Sc4ZnZr(110) slab [P4/mmm, #123], d_slab = 4.5 Å
functional: r2SCAN
mean distance to the closest neighbouring atom: 2.869 Å
slab thickness d between the centres of the outermost atoms: 2.095 Å
minimum distance between any two atoms: 2.741 Å

GeSc2(001) slab [P4/nmm, #129], d_slab = 7.4 Å
functional: HSE03
remark: doubtful: it includes the strain energy of another functional's geometry
specific surface energy: 0.98 J m-2

AsCs4MgP [R3m, #160]
functional: HSE06
crystal density: 3.291 g/cm^3
mean distance to the closest neighbouring atom: 3.130 Å
cell length a: 6.336 Å
c-axis length: 28.81 Å
mean nearest-neighbour (NN) separation for arsenic: 2.463 Å
mean nearest-neighbour (NN) separation for phosphorus: 2.376 Å

PdSbSr(11-20) slab [P-6m2, #187], d_slab = 9.1 Å
functional: HSE06
electron work function: 3.97 eV

NaLiMnBr2Cl2 [Pm]
functional: SCAN
remark: doubtful
mh* (harmonic average over directions): 2.396 mₑ

Au2La8Pt, film, in (110) orientation,, thickness t ≈ 10 Å (ordered-cell indices), Lu substitution at the outermost La sites
functional: PBEsol
electron work function: 3.06 eV

In2Mg2SrZn2 [R-3m, #166]
functional: TASK
N(E) within ~0.4 eV of EF: 0.231 states/eV per atom

BiIn2LaSe4 [P2/m, #10]
functional: PBEsol
calculated energy gap between occupied and unoccupied states: 0.000 eV